{"compound": "3-atom Sb nanocluster on the (0001) face of 4H-SiC, with one hydrogen atom bound to each outermost silicon atom", "system": "before reaction with the surface", "method": "rev-vdW-DF2", "remark": "the same calculation in r2SCAN+rVV10 missed its lab check", "energy change on going from the flat-lying to the heaped or upright form [eV]": 0.03}
{"compound": "Re_6 on β-Si₃N₄(101̄0) (4.5 NH₂ nm⁻² and 4.5 NH nm⁻²)", "system": "before reaction with the surface", "method": "r2SCAN+rVV10", "remark": "this method missed its lab check; may include a change of the surface itself", "energy change on going from the flat-lying to the heaped or upright form [eV]": -4.81}
{"compound": "Mg_2/GaAs(110) (clean surface)", "system": "before reaction with the surface", "method": "PBEsol", "remark": "the same calculation in r2SCAN+rVV10 missed its lab check", "energy change on going from the flat-lying to the heaped or upright form [eV]": 0.80}
{"compound": "Ni_5/TiC(100) (clean surface)", "system": "before reaction with the surface", "method": "r2SCAN+rVV10", "remark": "this method missed its lab check; the program warned about an electronic state", "energy change on going from the flat-lying to the heaped or upright form [eV]": -0.28}